First-principles data

When 2H-WSe₂ (space group P63/mmc) with Tc replacing 4.17% of the W atoms (6.7×10²⁰ cm⁻³) (bulk layered crystal, periodic array of neutral dopants, at the undoped r2SCAN+rVV10 lattice, site symmetry mm2, no spin-orbit coupling) is calculated with LAK on r²SCAN+rVV10 geometries (remark: not checked against measurements; another form is close in energy, and other methods may prefer it), the calculated center of gravity of the majority-spin in-gap impurity band relative to the valence-band maximum is 0.65 eV, the calculated lower edge of the spin-up (majority) impurity band in the bandgap relative to E_V is 0.50 eV, the calculated in-gap impurity band (IB) upper edge for majority spin (VBM = 0) is 0.72 eV, the degree of filling of the spin-majority impurity band in the forbidden gap is 100 %, the Tc character of the majority-spin in-gap impurity band is 30 % and the projection of the spin-up (majority) in-gap impurity band onto the atoms adjacent to Tc is 16 %.
When BN in the cubic F-43m structure with 6.25% of the B atoms replaced by C (5.3×10²¹ cm⁻³) (periodic array of neutral dopants, at the undoped r2SCAN lattice, site symmetry 3m, no spin-orbit coupling) is calculated with HSE06 on r²SCAN geometries (remark: not checked against measurements; the valence band edge is ill-defined), the calculated center of gravity of the majority-spin in-gap impurity band relative to the valence-band maximum is 3.59 eV, the calculated lower edge of the spin-up (majority) impurity band in the bandgap relative to E_V is 3.00 eV, the calculated in-gap impurity band (IB) upper edge for majority spin (VBM = 0) is 3.69 eV, the degree of filling of the spin-majority impurity band in the forbidden gap is 100 %, the C character of the majority-spin in-gap impurity band is 46 % and the projection of the spin-up (majority) in-gap impurity band onto the atoms adjacent to C is 32 %.
We ran r2SCAN meta-GGA on AlN (hexagonal, P63mc) with 2.78% Pb occupancy on the Al site (1.3×10²¹ cm⁻³) (periodic array of neutral dopants, at the undoped r2SCAN lattice, no spin-orbit coupling) (remark: not checked against measurements) and found that its calculated center of gravity of the majority-spin in-gap impurity band relative to the valence-band maximum is 2.68 eV, its calculated lower edge of the spin-up (majority) impurity band in the bandgap relative to E_V is 2.49 eV, its calculated in-gap impurity band (IB) upper edge for majority spin (VBM = 0) is 2.76 eV, its degree of filling of the spin-majority impurity band in the forbidden gap is 100 %, its Pb character of the majority-spin in-gap impurity band is 34 % and its projection of the spin-up (majority) in-gap impurity band onto the atoms adjacent to Pb is 54 %.
When ZnTe (space group F-43m) doped with Ga to 1.1×10²¹ cm⁻³ (6.25% substitution of Zn) (periodic array of neutral dopants, at the undoped r2SCAN+rVV10 lattice, no spin-orbit coupling) is calculated with TASK on r²SCAN geometries (remark: not checked against measurements), the calculated center of gravity of the majority-spin in-gap impurity band relative to the valence-band maximum is 1.83 eV, the calculated lower edge of the spin-up (majority) impurity band in the bandgap relative to E_V is 1.52 eV, the calculated in-gap impurity band (IB) upper edge for majority spin (VBM = 0) is 1.90 eV, the degree of filling of the spin-majority impurity band in the forbidden gap is 100 %, the Ga character of the majority-spin in-gap impurity band is 31 % and the projection of the spin-up (majority) in-gap impurity band onto the atoms adjacent to Ga is 51 %.